First-principles data

a-MgSiO3, reaction Mg-O + H2O → Mg-OH + H-O of one molecule with one Mg-O bond, at one 1.99 Å bond picked as typical, with the attacked Mg bonded to 5 O, and the leaving O to 1 Si and 2 Mg at angles of 121° and 145° to the bond, in the product
functional: r2SCAN+rVV10
remark: a learned potential made the glass; other bonds change too; the attacked bond doesn't fully break; the product is barely a minimum
net Bader charge of the magnesium atom under attack: 1.71 e
q_Bader(leaving O): -1.51 e
Bader charge of the oxygen from the molecule: -1.42 e
Bader charge on the transferred H atom: 0.65 e